Calculated properties

r2SCAN+rVV10 run on fluorinated anatase TiO₂(101) (5.2 nm⁻² terminal F, 5.2 nm⁻² bridging F) after O→F exchange of 2.6 O nm⁻², 2 F per O, 1.16 nm^2 surface supercell (remark: a rebuilt layer, which a real surface needn't reach; from a provisional projection) finished: mean F-Ti ICOHP (added F bonded to 2 Ti, with at least one of those over 0.6 Å above it) = -3.26 eV, mean F-Ti bond order ICOBI (added F bonded to 2 Ti, with at least one of those over 0.6 Å above it) = 0.39